crystal, symmetry, case, functional, remark, result
amorphous SiO₂ film surface with an areal OH density of 4.1/nm², -, "reaction [C4H12NSi]* + Ru(chd)(CO)3 → [C4H12NSi]Ru(chd)(CO)2* + CO (Ru(chd)(CO)3 = tricarbonyl(1,3-cyclohexadiene)ruthenium) at a full inhibitor layer of bis(dimethylamino)dimethylsilane (bound by SiMe2(NMe2)2 + H* → SiC4H12N* + C2H7N; 2.1 per nm²), less one molecule per cell,, supercell area 1.45 nm², p_gas = 10 Pa", transition-state theory on HSE06-D3(BJ)//r2SCAN+rVV10, not checked against measurements; an unconfirmed saddle; one patch of a glass that a learned potential made; the reference layer relaxed to a lower form; the slab has a lower form; with estimated vibrations, "common logarithm of the forward reaction rate coefficient (per second, from the adsorbed state) at 250 °C -5.5"
gas-phase reaction InMe2(NH2) → InMe2 + NH2, -, -, a collision-limit estimate on ωB97M-V//PBE0-D3(BJ), not checked against measurements, log10 of an upper bound on the high-pressure rate constant in s⁻¹ at 200 °C -17.6; log10 of an upper bound on the high-pressure rate constant in s⁻¹ at 300 °C -11.4; log10 of an upper bound on the high-pressure rate constant in s⁻¹ at 400 °C -7.0
clean (110) surface of molybdenum in comparison with amorphous TiO₂ bearing 4.1 OH per square nanometer, -, "initial uptake of MoCl5 with no inhibitor, precursor pressure of 10 Pa", transition-state theory on r2SCAN+rVV10 (no better than guessing on published processes), "this method missed its lab check on sticking probabilities; first steps on ideal surfaces, not a film's selectivity; one patch of a glass that a learned potential made; this approach missed its lab check on selectivity; uptake on Mo(110) may be too high", log10 uptake rate on Mo(110) minus log10 uptake rate on TiO₂ at 250 °C 0.0; log10 uptake rate on Mo(110) minus log10 uptake rate on TiO₂ at 400 °C 0.1; log10 uptake rate on Mo(110) minus log10 uptake rate on TiO₂ at 550 °C 0.4
bare (0001) surface of α-Al₂O₃, -, "surface Al atom (bonded to 3 O, and to N of the adsorbate; 0.5 Å above the adsorbate-free surface's top heavy atom) beside the adsorbed product of the step SiMe2(NMe2)2 → SiMe2(NMe2)* + NMe2*, θ = 0.73 nm⁻²", r2SCAN+rVV10, the product may have lower forms, Al-O bond length (min) 1.75 Å; longest Al-O bond distance 1.78 Å; distance from surface Al to the bonded N atom of the adsorbate 1.82 Å
gaseous Al2Cl6⁻, -, "doublet, rearranged, anion of: aluminium trichloride dimer", ωB97X-D3(BJ), -, internuclear separation R(Al–Al) 2.760 Å; minimum interatomic separation between Al and Cl 2.125 Å
subsurface interstitial F under the Ir(111) surface, -, "the most weakly bound atom of an adsorbed layer of 10.3 F atoms/nm² (6 per cell), with the others left on the surface, most stable site 2.15 to 4.3 Å deep", RPBE on rescaled rev-vdW-DF2 geometries, the same calculation in rev-vdW-DF2 missed its lab check on pure metals, energy relative to adsorbed F 6.12 eV
gaseous Ti(N(CH3)2)F3, -, -, ωB97X-D3(BJ), -, electric dipole magnitude 3.74 D
gas-phase DEA reaction Ge(O)H + e⁻ → GeH + O⁻, -, -, CCSD(T)//ωB97X-D3(BJ), not checked against measurements, reaction threshold energy from thermochemistry at 0 K 3.18 eV
monoclinic ZrO₂, "P2₁/c, #14", "N substituting for O, Wyckoff 4e, neighbour shell 3 × Zr + 1 × O, d_avg = 2.21 Å", r²SCAN, this charge state isn't settled, Bader charge of the N atom in charge state +3 -0.27 e
hydrogen transfer from adsorbed CCHCHCHCHC to the Si-terminated TiSi(210) surface (b < c < a setting) to form adsorbed CCHCHCHCC, -, -, RPBE//rev-vdW-DF2, not checked against measurements, "energy change of the surface reaction, each species adsorbed on its own 0.61 eV"
O-vacancy defect near the interface of an amorphous HfO₂ film on amorphous InGaZnO₄, -, "6.7 Å into the amorphous InGaZnO4 from interface 2, total charge +2, reaction: H in the O vacancy + H on a nearby anion → the vacancy + H2", r²SCAN, one path at one site in one model; the H2 is bound to the site; the reactants have a lower arrangement; not checked against measurements, forward activation energy 1.18 eV
gaseous Al(SiH3)3, -, name: tris(silyl)aluminium, PBE0-D3(BJ)//ωB97X-D3(BJ), not checked against measurements, vertical IE 8.95 eV; adiabatic ionization energy (AIE) 8.17 eV; electron affinity at the fixed neutral geometry 1.27 eV; adiabatic electron affinity 1.60 eV; vertical detachment energy (VDE) of the anion 2.17 eV